Computed values

Compound  Case  Theory  Remark  Hf 4f7/2 CLS relative to the substrate component [eV]  Initial-state Hf 4f7/2 chemical shift referenced to the substrate signal [eV]  Hf 4f7/2 final-state shift vs. the substrate line [eV]
HfO₂(1̄11) (monoclinic, clean surface)  surface Hf atom (bonded to 6 O, and to S of the adsorbate; 1.1 Å below the adsorbate-free surface's top heavy atom) beside intact adsorbed BuSH, coverage 0.76 per nm²  r2SCAN ΔSCF on r2SCAN+rVV10 geometries  its lab check passed, but had no case like this; less sure for a transition metal in a compound  0.15  0.16  -0.01